Calculated properties

r2SCAN meta-GGA gives orthorhombic PrRe4Si2 (space group #65) a mean Bader effective charge QB of Pr of 1.60 e, a mean Bader effective charge QB of Re of -0.17 e and a mean Bader effective charge QB of Si of -0.46 e.

r2SCAN meta-GGA gives Ti6Ga3Al (space group P21/m) a mean Bader effective charge QB of Ti of 0.81 e, a mean Bader effective charge QB of Ga of -1.32 e and a mean Bader effective charge QB of Al of -0.90 e.

r2SCAN meta-GGA predicts that monoclinic K3S6Sc2Tm (space group #12) has a mean Bader effective charge QB of K of 0.80 e, a mean Bader effective charge QB of Tm of 1.98 e, a mean Bader effective charge QB of Sc of 1.90 e and a mean Bader effective charge QB of S of -1.37 e.

r2SCAN meta-GGA gives Hf2CrCo3 (space group R-3m) a mean Bader effective charge QB of Hf of 1.32 e, a mean Bader effective charge QB of Cr of -0.01 e and a mean Bader effective charge QB of Co of -0.87 e.

r2SCAN meta-GGA predicts that orthorhombic Au4ClCs5 (space group #71) has a mean Bader effective charge QB of Cs of 0.80 e, a mean Bader effective charge QB of Au of -0.79 e and a mean Bader effective charge QB of Cl of -0.86 e.

r2SCAN meta-GGA gives orthorhombic NiOTi3 (space group #63) a mean Bader effective charge QB of Ti of 1.18 e, a mean Bader effective charge QB of Ni of -2.03 e and a mean Bader effective charge QB of O of -1.50 e.

r2SCAN meta-GGA predicts that hexagonal CNb2Si (space group #194) has a mean Bader effective charge QB of Nb of 1.35 e, a mean Bader effective charge QB of Si of -0.89 e and a mean Bader effective charge QB of C of -1.82 e.

r2SCAN meta-GGA predicts that orthorhombic Au3Zn5Zr2 (space group #36) has a mean Bader effective charge QB of Zr of 1.62 e, a mean Bader effective charge QB of Au of -1.33 e and a mean Bader effective charge QB of Zn of 0.15 e.

r2SCAN meta-GGA gives tetragonal Co5Ir4 (space group #139) a mean Bader effective charge QB of Co of 0.36 e and a mean Bader effective charge QB of Ir of -0.45 e.

r2SCAN meta-GGA predicts that Ag3CrO4Cl (space group P4/nmm) has a mean Bader effective charge QB of Ag of 0.74 e, a mean Bader effective charge QB of Cr of 2.16 e, a mean Bader effective charge QB of Cl of -0.58 e and a mean Bader effective charge QB of O of -0.95 e.

r2SCAN meta-GGA predicts that monoclinic Cu2IrLa8 (space group #12) has a mean Bader effective charge QB of La of 0.73 e, a mean Bader effective charge QB of Ir of -2.44 e and a mean Bader effective charge QB of Cu of -1.69 e.

r2SCAN+rVV10 gives monoclinic CeSb2Se6Tl2 (space group #12) a mean Bader effective charge QB of Tl of 0.57 e, a mean Bader effective charge QB of Ce of 1.81 e, a mean Bader effective charge QB of Sb of 1.06 e and a mean Bader effective charge QB of Se of -0.85 e.